Computed values

* interstitial carbon near the 4H-SiC(11-20)/SiO2 interface, 0.7 Å into the amorphous SiO2 from interface 2, bonded to 1 C + 1 O at charge +2, bonded to 1 C + 1 O + 1 Si at charge -2: HSE (remark: one site in one model; this method missed its lab check) effective correlation energy U_eff at charge state +1 -1.38 eV, effective correlation energy U_eff at charge state 0 2.77 eV, effective correlation energy U_eff at charge state -1 1.01 eV